crystal & symmetry & functional & remark & result \\
\hline
TiIr$_3$ (110)/Sb$_2$S$_3$ (100) stack, coincidence cell 2 & - & r²SCAN+rVV10 & - & shortest interatomic distance across the interface 2.33 Å; interface dipole (ID) -0.635 eV \\
NdS (100)/NaYS$_2$ (0001) stack, coincidence cell 2 & - & r²SCAN+rVV10 & this method failed a lab check: work of separation & work of separation 0.375 J/m^2 \\
P63/mmc VP(10-10) on C2/m In2Si2O7(110) & - & r²SCAN+rVV10 & this method failed a lab check: work of separation & work of separation 1.05 J/m^2 \\
I4/mmm Sr2TiO4(001) on P4/nmm LaOF(100), fit 2 & - & r²SCAN+rVV10 & - & work of separation 1.47 J/m^2; shortest interatomic distance across the interface 2.39 Å; interface dipole (ID) -0.544 eV \\
LaTiN$_2$ & Pmmn & DFT (r2SCAN) & - & bulk modulus K 170 GPa \\
Y$_3$Ge$_5$ (011)/ZnSnP$_2$ (100) stack & - & r²SCAN+rVV10 & - & shortest interatomic distance across the interface 2.29 Å; interface dipole (ID) -0.376 eV \\
P63/mmc Ru(0001) on Pbam Bi2Al4O9(010) & - & r²SCAN+rVV10 & this method failed a lab check: work of separation & work of separation 0.577 J/m^2 \\
P63/mmc BaNiO3(10-10) on Immm Li2PdO2(001) & - & r²SCAN+rVV10 with HSE06 band edges & - & VBM of BaNiO$_3$ relative to Li$_2$PdO$_2$ -1.67 eV; CBM of BaNiO$_3$ relative to Li$_2$PdO$_2$ -1.72 eV \\